Compound  Space group  System  Theory  Remark  Result  experimental value
wurtzite GaP  P63mc  (11-20) surface, 7.6 Å film  PBE  -  VBM depth below vacuum 5.58 eV  GaP (F-43m): ionisation energy 6.01 eV
lonsdaleite silicon  -  (11-20) facet, 5.7 Å slab, dangling bonds saturated with H  HSE06  -  computed minimum direct band gap 3.064 eV  bulk Si (Fd-3m): smallest direct gap 3.5 eV (298 K, at zone centre)
Cu2AgTaSe4  P-42m, No. 111  -  PBEsol  doubtful: the cell and its end members may not have kept one structure  energy relative to the composition-weighted average of Cu3TaSe4 and Ag3TaSe4 in their P-43m forms -6.228 meV/atom  -
Ni2GeSi  P21/m  (010) surface, 6.8 Å film  PW91  -  DOS within ~0.2 eV of E_F 0.441 states/eV per atom  -
NiCu5  C2/m, No. 12  (010) facet, thickness t = 7.5 Å  PBEsol  -  specific surface energy 1.96 J m⁻²  -
YPtBi  F-43m  (110) surface, 4.8 Å film  r2SCAN  -  CBM depth below vacuum 3.38 eV  -
In2GaN2As  Imm2  (010) surface, 3.7 Å film  LDA  doubtful: it includes the strain energy of another functional's geometry  specific surface energy 0.72 J m⁻²  -
HfZr3N4  Cmmm  -  r2SCAN  doubtful: it includes the strain energy of another functional's geometry  ΔE_f -1.99 eV/atom  -
GeSiO4  Cmmm, No. 65  neutral silicon-site vacancy (V_Si), 24-site supercell  PBE  doubtful: the moment doesn't fit the electron count, so bands are partly filled on this k-mesh  total magnetic moment per cell 3.66 μB; largest atomic spin magnetic moment 0.423 μB  -
cadmium pyroarsenate  -  thin (110)-oriented layer, roughly 11 Å in thickness, outermost O sites occupied by Se  PBEsol+D3(BJ)  -  VBM depth below vacuum 6.22 eV  -
MoRu3  Fm-3m  -  RPBE  -  net spin moment 0.63 Bohr magnetons per atom  -
ZrSnS2Se2  Pm, No. 6  -  optB88-vdW  -  DOS within ~0.2 eV of E_F 0.182 states/eV per atom  -